[PET-OMAD-S (machine-learned potential)] TlLiCu2Br4 (thallium lithium copper bromide) (I222, No. 23): shear modulus (Hill average) = 3.88 GPa, Young's modulus (Hill average) = 10.73 GPa, Poisson's ratio (Hill average) = 0.383, longitudinal speed of sound in a polycrystal = 1.996 km/s, transverse speed of sound in a polycrystal = 0.868 km/s, elastic Debye temperature = 97.87 K
[MACE-MPA-0 (machine-learned potential)] In4Au4BiSb3 (indium gold bismuth antimonide) (P-43m, No. 215): shear modulus (Hill average) = 4.13 GPa, Young's modulus (Hill average) = 12.11 GPa, elastic constant C11 = 82.61 GPa, elastic constant C12 = 44.95 GPa, elastic constant C44 = 0.33 GPa, Poisson's ratio (Hill average) = 0.465
[SOGGA] RbVOCl4 (C2, No. 5): shear modulus (Hill average) = 4.76 GPa, Young's modulus (Hill average) = 12.03 GPa, highest zone-centre vibration of the computed cell = 1055 cm⁻¹, Poisson's ratio (Hill average) = 0.265, longitudinal speed of sound in a polycrystal = 2.298 km/s, transverse speed of sound in a polycrystal = 1.300 km/s
[PET-OMat-S (machine-learned potential)] Fe5Ni3 (R32): shear modulus (Hill average) = 41.68 GPa, Young's modulus (Hill average) = 115.9 GPa, elastic constant C11 = 227.9 GPa, elastic constant C12 = 130.0 GPa, elastic constant C13 = 164.9 GPa, elastic constant C33 = 205.2 GPa
[PET-OMAD-S (machine-learned potential)] Hg6S3SeTe2 (P3m1, No. 156): shear modulus (Hill average) = 12.97 GPa, Young's modulus (Hill average) = 35.69 GPa, elastic constant C11 = 64.64 GPa, elastic constant C12 = 42.00 GPa, elastic constant C13 = 34.71 GPa, elastic constant C33 = 81.03 GPa
[PET-OMat-S+D3(BJ) (machine-learned potential)] Mg3HgZn2Te6 (magnesium mercury zinc telluride) (P3m1, No. 156): shear modulus (Hill average) = 12.85 GPa, Young's modulus (Hill average) = 34.83 GPa, elastic constant C11 = 57.64 GPa, elastic constant C12 = 33.02 GPa, elastic constant C13 = 27.33 GPa, elastic constant C33 = 71.62 GPa
[DFT-PBEsol] CsRb4ICl4 (Imm2, No. 44): shear modulus (Hill average) = 7.06 GPa, Young's modulus (Hill average) = 18.19 GPa, highest zone-centre vibration of the computed cell = 144.4 cm⁻¹, energy of mixing from CsRb4I5 and CsRb4Cl5 in the Immm structure = 15.11 meV/atom, Poisson's ratio (Hill average) = 0.287, longitudinal speed of sound in a polycrystal = 2.734 km/s
[PET-OMat-S (machine-learned potential)] CaCrMnP2 (calcium chromium manganese phosphide) (I-4m2, No. 119): shear modulus (Hill average) = 51.98 GPa, Young's modulus (Hill average) = 118.4 GPa, elastic constant C11 = 161.7 GPa, elastic constant C12 = 55.30 GPa, elastic constant C13 = 32.58 GPa, elastic constant C33 = 42.92 GPa
[PET-MAD-S 1.6+D3(BJ) (machine-learned potential)] Hg4SeSPo2 (I-4): shear modulus (Hill average) = 9.03 GPa, Young's modulus (Hill average) = 25.38 GPa, elastic constant C11 = 51.66 GPa, elastic constant C12 = 41.93 GPa, elastic constant C13 = 41.59 GPa, elastic constant C33 = 48.05 GPa
[SevenNet-0 (machine-learned potential)] ZrNb3C2N2 (P3m1): shear modulus (Hill average) = 101.0 GPa, Young's modulus (Hill average) = 266.0 GPa, elastic constant C11 = 361.3 GPa, elastic constant C12 = 126.2 GPa, elastic constant C13 = 172.2 GPa, elastic constant C33 = 606.4 GPa
[MACE-MPA-0 (machine-learned potential)] Ca3MoO6 (C2/m): shear modulus (Hill average) = 45.34 GPa, Young's modulus (Hill average) = 119.2 GPa, Poisson's ratio (Hill average) = 0.314, longitudinal speed of sound in a polycrystal = 6.598 km/s, transverse speed of sound in a polycrystal = 3.436 km/s, elastic Debye temperature = 480.7 K
[PET-OMat-S (machine-learned potential)] LaCu3Al2 (P6/mmm): shear modulus (Hill average) = 42.29 GPa, Young's modulus (Hill average) = 109.4 GPa, elastic constant C11 = 126.7 GPa, elastic constant C12 = 63.26 GPa, elastic constant C13 = 65.16 GPa, elastic constant C33 = 159.6 GPa
[PET-MAD-S 1.6 (machine-learned potential)] TiRuRhMg (F-43m): shear modulus (Hill average) = 78.37 GPa, Young's modulus (Hill average) = 200.7 GPa, elastic constant C11 = 281.1 GPa, elastic constant C12 = 87.73 GPa, elastic constant C44 = 68.08 GPa, Poisson's ratio (Hill average) = 0.280
[SevenNet-0 (machine-learned potential)] CdHg2Zn2O5 (R3m): shear modulus (Hill average) = 19.26 GPa, Young's modulus (Hill average) = 54.27 GPa, elastic constant C11 = 122.6 GPa, elastic constant C12 = 77.22 GPa, elastic constant C13 = 82.58 GPa, elastic constant C33 = 184.7 GPa
[Stillinger-Weber (force field)] Cd6SeTe5 (R3, No. 146): shear modulus (Hill average) = 21.34 GPa, Young's modulus (Hill average) = 55.17 GPa, elastic constant C11 = 74.23 GPa, elastic constant C12 = 31.10 GPa, elastic constant C13 = 27.56 GPa, elastic constant C33 = 77.62 GPa
[PET-MAD-S 1.6 (machine-learned potential)] intermetallic Ca3Cd2Al (P4/mmm, No. 123): shear modulus (Hill average) = 21.29 GPa, Young's modulus (Hill average) = 53.19 GPa, elastic constant C11 = 49.29 GPa, elastic constant C12 = 27.65 GPa, elastic constant C13 = 29.07 GPa, elastic constant C33 = 47.54 GPa